r²SCAN gives PtCuGa2 (P-1) an absorption cross section per particle volume (C_abs/V) for a small sphere immersed in water, 400 to 700 nm of 18 μm²/μm³ and an absorption cross section per particle volume (C_abs/V) for a small sphere immersed in water, 700 to 1350 nm of 4.1 μm²/μm³.
r²SCAN predicts that Ti3Co2Pd (P4/mmm) has an absorption cross section per particle volume (C_abs/V) for a small sphere immersed in water, 400 to 700 nm of 11 μm²/μm³ and an absorption cross section per particle volume (C_abs/V) for a small sphere immersed in water, 700 to 1350 nm of 6.7 μm²/μm³.
r²SCAN gives Ba2Hg3Sn (Cm) an absorption cross section per particle volume (C_abs/V) for a small sphere immersed in water, 400 to 700 nm of 18 μm²/μm³ and an absorption cross section per particle volume (C_abs/V) for a small sphere immersed in water, 700 to 1350 nm of 4.3 μm²/μm³.
r²SCAN gives YGa6 (P4/nbm) an absorption cross section per particle volume (C_abs/V) for a small sphere immersed in water, 400 to 700 nm of 7.8 μm²/μm³ and an absorption cross section per particle volume (C_abs/V) for a small sphere immersed in water, 700 to 1350 nm of 2.5 μm²/μm³.
r²SCAN predicts that Ca2Ir3PdAs4 (P-4m2) has an absorption cross section per particle volume (C_abs/V) for a small sphere immersed in water, 400 to 700 nm of 24 μm²/μm³ and an absorption cross section per particle volume (C_abs/V) for a small sphere immersed in water, 700 to 1350 nm of 6.5 μm²/μm³.
r²SCAN gives Co2PtSb6 (P-31m) an absorption cross section per particle volume (C_abs/V) for a small sphere immersed in water, 400 to 700 nm of 8.5 μm²/μm³ and an absorption cross section per particle volume (C_abs/V) for a small sphere immersed in water, 700 to 1350 nm of 3.3 μm²/μm³.
r²SCAN gives VW7 (R-3m) an absorption cross section per particle volume (C_abs/V) for a small sphere immersed in water, 400 to 700 nm of 11 μm²/μm³ and an absorption cross section per particle volume (C_abs/V) for a small sphere immersed in water, 700 to 1350 nm of 4.4 μm²/μm³.
r²SCAN predicts that La2Cu4GaAl3 (P-4m2) has an absorption cross section per particle volume (C_abs/V) for a small sphere immersed in water, 400 to 700 nm of 22 μm²/μm³ and an absorption cross section per particle volume (C_abs/V) for a small sphere immersed in water, 700 to 1350 nm of 5.9 μm²/μm³.
r²SCAN predicts that Y2ScZnO (P4/mmm) has an absorption cross section per particle volume (C_abs/V) for a small sphere immersed in water, 400 to 700 nm of 20 μm²/μm³ and an absorption cross section per particle volume (C_abs/V) for a small sphere immersed in water, 700 to 1350 nm of 4.4 μm²/μm³.
r²SCAN gives BaHgIn3 (I4mm) an absorption cross section per particle volume (C_abs/V) for a small sphere immersed in water, 400 to 700 nm of 14 μm²/μm³ and an absorption cross section per particle volume (C_abs/V) for a small sphere immersed in water, 700 to 1350 nm of 5.2 μm²/μm³.
r2SCAN+rVV10 gives Sr2NiGe (R3m) an absorption cross section per particle volume (C_abs/V) for a small sphere immersed in water, 400 to 700 nm of 43 μm²/μm³ and an absorption cross section per particle volume (C_abs/V) for a small sphere immersed in water, 700 to 1350 nm of 7.6 μm²/μm³.
r²SCAN gives NaTa3N5 (Cmcm) an absorption cross section per particle volume (C_abs/V) for a small sphere immersed in water, 400 to 700 nm of 7.0 μm²/μm³ and an absorption cross section per particle volume (C_abs/V) for a small sphere immersed in water, 700 to 1350 nm of 8.7 μm²/μm³.
r²SCAN predicts that Ba2TlIn (Amm2) has an absorption cross section per particle volume (C_abs/V) for a small sphere immersed in water, 400 to 700 nm of 17 μm²/μm³ and an absorption cross section per particle volume (C_abs/V) for a small sphere immersed in water, 700 to 1350 nm of 5.4 μm²/μm³.
r²SCAN predicts that Zr4As3P (R-3m) has an absorption cross section per particle volume (C_abs/V) for a small sphere immersed in water, 400 to 700 nm of 17 μm²/μm³ and an absorption cross section per particle volume (C_abs/V) for a small sphere immersed in water, 700 to 1350 nm of 8.4 μm²/μm³.
r²SCAN predicts that Sc4PTe2Se (P2/m) has an absorption cross section per particle volume (C_abs/V) for a small sphere immersed in water, 400 to 700 nm of 16 μm²/μm³ and an absorption cross section per particle volume (C_abs/V) for a small sphere immersed in water, 700 to 1350 nm of 11 μm²/μm³.
r²SCAN gives LaRhIrSnP (P4/nmm) an absorption cross section per particle volume (C_abs/V) for a small sphere immersed in water, 400 to 700 nm of 14 μm²/μm³ and an absorption cross section per particle volume (C_abs/V) for a small sphere immersed in water, 700 to 1350 nm of 5.3 μm²/μm³.
r²SCAN predicts that Sc5ZrPt6 (Immm) has an absorption cross section per particle volume (C_abs/V) for a small sphere immersed in water, 400 to 700 nm of 30 μm²/μm³ and an absorption cross section per particle volume (C_abs/V) for a small sphere immersed in water, 700 to 1350 nm of 5.7 μm²/μm³.
r²SCAN gives Y3Pd3Cu (Imm2) an absorption cross section per particle volume (C_abs/V) for a small sphere immersed in water, 400 to 700 nm of 20 μm²/μm³ and an absorption cross section per particle volume (C_abs/V) for a small sphere immersed in water, 700 to 1350 nm of 6.0 μm²/μm³.
r²SCAN gives CrFeB3 (Cmcm) an absorption cross section per particle volume (C_abs/V) for a small sphere immersed in water, 400 to 700 nm of 13 μm²/μm³ and an absorption cross section per particle volume (C_abs/V) for a small sphere immersed in water, 700 to 1350 nm of 4.3 μm²/μm³.
r²SCAN gives BaAuZn2P (I4mm) an absorption cross section per particle volume (C_abs/V) for a small sphere immersed in water, 400 to 700 nm of 12 μm²/μm³ and an absorption cross section per particle volume (C_abs/V) for a small sphere immersed in water, 700 to 1350 nm of 10 μm²/μm³.
r²SCAN gives ScTaIr2 (Pm) an absorption cross section per particle volume (C_abs/V) for a small sphere immersed in water, 400 to 700 nm of 12 μm²/μm³ and an absorption cross section per particle volume (C_abs/V) for a small sphere immersed in water, 700 to 1350 nm of 4.2 μm²/μm³.
r²SCAN predicts that BaCuAuSn2 (I-4m2) has an absorption cross section per particle volume (C_abs/V) for a small sphere immersed in water, 400 to 700 nm of 17 μm²/μm³ and an absorption cross section per particle volume (C_abs/V) for a small sphere immersed in water, 700 to 1350 nm of 9.3 μm²/μm³.
r²SCAN predicts that Hf2PdPt3 (P4mm) has an absorption cross section per particle volume (C_abs/V) for a small sphere immersed in water, 400 to 700 nm of 12 μm²/μm³ and an absorption cross section per particle volume (C_abs/V) for a small sphere immersed in water, 700 to 1350 nm of 6.9 μm²/μm³.
r²SCAN predicts that Mg7In5 (C2/m) has an absorption cross section per particle volume (C_abs/V) for a small sphere immersed in water, 400 to 700 nm of 4.9 μm²/μm³ and an absorption cross section per particle volume (C_abs/V) for a small sphere immersed in water, 700 to 1350 nm of 1.3 μm²/μm³.
r²SCAN gives MgNi2Ga2 (P-3m1) an absorption cross section per particle volume (C_abs/V) for a small sphere immersed in water, 400 to 700 nm of 18 μm²/μm³ and an absorption cross section per particle volume (C_abs/V) for a small sphere immersed in water, 700 to 1350 nm of 7.8 μm²/μm³.
r²SCAN predicts that ScPd14Cu (P4/mmm) has an absorption cross section per particle volume (C_abs/V) for a small sphere immersed in water, 400 to 700 nm of 16 μm²/μm³ and an absorption cross section per particle volume (C_abs/V) for a small sphere immersed in water, 700 to 1350 nm of 3.4 μm²/μm³.
r²SCAN gives La2Zn3AlGe4 (P-4m2) an absorption cross section per particle volume (C_abs/V) for a small sphere immersed in water, 400 to 700 nm of 11 μm²/μm³ and an absorption cross section per particle volume (C_abs/V) for a small sphere immersed in water, 700 to 1350 nm of 4.2 μm²/μm³.
r²SCAN gives CaAg2Ga4 (C2/m) an absorption cross section per particle volume (C_abs/V) for a small sphere immersed in water, 400 to 700 nm of 12 μm²/μm³ and an absorption cross section per particle volume (C_abs/V) for a small sphere immersed in water, 700 to 1350 nm of 3.5 μm²/μm³.
r²SCAN predicts that MgAg4Al2 (I4/mmm) has an absorption cross section per particle volume (C_abs/V) for a small sphere immersed in water, 400 to 700 nm of 14 μm²/μm³ and an absorption cross section per particle volume (C_abs/V) for a small sphere immersed in water, 700 to 1350 nm of 4.6 μm²/μm³.
r²SCAN gives CsSn4O8 (I4/m) an absorption cross section per particle volume (C_abs/V) for a small sphere immersed in water, 400 to 700 nm of 1.3 μm²/μm³ and an absorption cross section per particle volume (C_abs/V) for a small sphere immersed in water, 700 to 1350 nm of 26 μm²/μm³.
r²SCAN predicts that MoBe12 (I4/mmm) has an absorption cross section per particle volume (C_abs/V) for a small sphere immersed in water, 400 to 700 nm of 15 μm²/μm³ and an absorption cross section per particle volume (C_abs/V) for a small sphere immersed in water, 700 to 1350 nm of 5.1 μm²/μm³.
r²SCAN gives LaRu2As2 (I4/mmm) an absorption cross section per particle volume (C_abs/V) for a small sphere immersed in water, 400 to 700 nm of 15 μm²/μm³ and an absorption cross section per particle volume (C_abs/V) for a small sphere immersed in water, 700 to 1350 nm of 7.1 μm²/μm³.